Computed values

| Compound | System | Functional | Remark | Stable defect charge at E_F − E_V = 0, with E_V that of Al0.25Ga0.75N [e] | Stable charge state at the CBM of Al0.25Ga0.75N [e] |
|---|---|---|---|---|---|
| V_N near the Si3N4/Al0.25Ga0.75N interface on the polar faces of Al0.25Ga0.75N | 5.8-Å depth in Al0.25Ga0.75N relative to interface 2, (000-1) (N-polar) Al0.25Ga0.75N face adjoining Si3N4, bonded to 2 Al plus 2 Ga atoms | HISS | one site in one model; shallow levels aren't counted | 3 | 0.00 |
| interstitial H near the interface of Al2O3 on Al0.25Ga0.75N(0001) | 1.2 Å into the amorphous Al2O3 from interface 1, the Ga face, (0001), of Al0.25Ga0.75N against Al2O3, bonded to 1 O at charge +1, bonded to 1 Al at charge -1 | r²SCAN | one site in one model; shallow levels aren't counted; its depth differs with its charge | 1 | -1 |